Simulation summary

WC predicts that indium selenide iodide (InSeI) (P3m1) has a harmonic average of the effective mass of holes over crystal directions of 0.589 m_0.
optPBE-vdW gives Pb₄STe₃ (P4/mmm) (-1% [001] uniaxial strain) a theoretical Eg of 0.37 eV.
r²SCANh gives C₈H₆N₂O₂S₄ (P1̄) a theoretical Eg of 1.90 eV.
PBEsol+DMFT gives Cu₅Co₄ (I4/mmm) a maximum long-time d-shell magnetic moment in the paramagnetic phase of 1.106 μB, a maximum short-time (τ = 0) d-shell moment of 1.666 μB and a ratio of the quasiparticle effective mass to the band mass of 3.105.
r²SCAN predicts that In₂Se₅ (Cc) has an electron effective mass m* of 0.31 m_0.
mTASK predicts that L12 Pt₃Co has a density of states within about 0.2 eV of the Fermi energy of 0.668 states/eV per atom, a mean magnitude of the group velocity on the Fermi surface of 4.773 10⁵ m/s, a spin polarization near the Fermi level of -8.50 % and a highest spin magnetic moment among all atomic sites of 2.396 μB. In the lab, it shows an ordered moment of 1.64 μB (Cu3Au type, for Co, atomically ordered).
MACE-MPA-0 (machine-learned potential) gives ZnNi₂ (Immm) a V/N of 11.7 A^3/atom.
GGA-PBEsol predicts that KNp2Te6 (Immm) (+1% biaxial strain in the (001) plane) (remark: doubtful: the k-mesh, or the interpolation on it, may be too coarse) has a net spin moment of 0.69 Bohr magnetons per atom.
HSE06 gives WInN₃ (Pmc2₁) a theoretical smallest valence-to-conduction band gap at the same k-point of 1.983 eV and a median photon energy of the optical transitions of 4.806 eV.
PET-OMat-S (machine-learned potential) gives LiNi₂Co (P4/mmm) an elastic constant C44 of 67.89 GPa, a Poisson's ratio νH in the Hill approximation of 0.255, a longitudinal wave velocity of the polycrystalline aggregate of 5.036 km/s, a shear sound speed (polycrystalline) of 2.889 km/s and an elastic-constant Debye temperature TD of 426.3 K.
HSEsol+SOC gives PbMo₃Nb₃Ge (R3) (+2% [0001] uniaxial strain) a density of states within about 0.2 eV of the Fermi energy of 0.337 states/eV per atom.
HSE06 gives Sc₄Pb₃O₉ (R3) an electron effective mass m* of 0.43 m_0.
GGA-PBEsol gives Ru₈Ir (I4/mmm) a V/N of 13.4 A^3/atom.
LDA predicts that L12 Co₃Ti (Pm3̄m) (-0.75% [111] uniaxial strain) has a density of states within about 0.2 eV of the Fermi energy of 1.414 states/eV per atom, a mean magnitude of the group velocity on the Fermi surface of 2.327 10⁵ m/s and a highest spin magnetic moment among all atomic sites of 0.000 μB.
r²SCAN gives C₁₈H₈N₄Te₂ (C2/m) (biaxial ε∥ = -1%, (001) plane) a theoretical Eg of 0.00 eV.
r²SCAN gives C15 Cr₂Zr (Fd3̄m) (biaxial ε∥ = +1.5%, (111) plane) a unit cell dimension a of 7.123 Å, a crystallographic density Dx of 7.182 g cm⁻³, an average nearest-neighbor distance of 2.629 Å, a distance from zirconium to the closest atom in its first coordination shell of 2.906 Å, a maximum first-shell Zr–neighbour separation r_max of 3.102 Å and a (111) out-of-plane strain of -1.768 %. In the lab, unstrained Cr2Zr (phase not stated) shows a density of 6.8 g/cm³. In the lab, unstrained Cr2Zr (MgCu2 type, Fd-3m) shows a = 7.193 Å.